First-principles data

KBa2O6I (R-3) by DSH → calculated widest gap in the density of states around E_F 6.900 eV, calculated occupied-unoccupied gap 6.900 eV
(010) EuH2 surface (Pnma, No. 62), 7.3 Å thick film by DFT-r2SCAN (remark: doubtful: it includes the strain energy of another functional's geometry) → specific surface energy 0.77 J m⁻²
MnNi2, (001)-oriented slab, film thickness ~11 Å, {100}-oriented with respect to the parent cubic axes by DFT-r2SCAN → work function Φ 4.55 eV
Ti4SnN2O (P-6m2, No. 187) by DFT-PBEsol → density of states N(E) averaged over approximately E_F ± 0.2 eV 0.523 states/eV per atom, polycrystalline shear modulus in the Voigt-Reuss-Hill approximation 104.7 GPa, aggregate Young's modulus Y (VRH) 265.9 GPa, elastic constant C11 335.6 GPa, elastic constant C12 126.8 GPa, elastic constant C13 116.9 GPa
Cd6SSe5 (Cmmm, No. 65) by DFT-r2SCAN → cell volume per atom 22.5 A^3/atom
Cu10Hg4AlGa (Cmmm, No. 65) by HISS → calculated energy gap 0.00 eV
Sc5Ge3 (P6_3/mcm, No. 193), point defect Ta_Ge, sublattice concentration 1/12 by DFT (LDA) → density of states N(E) averaged over approximately E_F ± 0.4 eV 0.777 states/eV per atom
WRuGe2 (Fm-3m, No. 225), neutral point defect W_Ge, supercell size: 32 atoms by HISS → density of states N(E) averaged over approximately E_F ± 0.4 eV 0.753 states/eV per atom
(10-10) HfNb2C3 surface (P-3m1, No. 164), 5.5 Å thick film by DFT-PBEsol → work function Φ 4.30 eV
Ba3FeNb2O9 (P-3m1, No. 164) by DFT-HSE06 → maximum spin magnetic moment on a single atom 3.637 μB
(11-20) MgHg3ZnTe5 surface (R3m, No. 160), 6.8 Å thick film by DFT-HSE06 → calculated energy gap 1.82 eV
fluorite-type PtSn2 (Fm-3m), (311) surface, 7.8 Å film by DFT-HSE06 → work function Φ 4.57 eV